Computed values

PET-MAD-S 1.6 (machine-learned potential) run on Nb3Ti (P4/nmm, tetragonal) finished: energy of formation = 0.03 eV per atom
HSE06 run on F5K4Rb (C2/m, monoclinic) finished: energy of formation = -2.78 eV per atom
r2SCAN run on Gd3YIr6Ga2 (R3m) finished: energy of formation = -0.86 eV per atom
r2SCAN+D3(BJ) run on AlGaO8P2 (Cm, monoclinic) (remark: doubtful: it includes the strain energy of another functional's geometry) finished: energy of formation = -2.27 eV per atom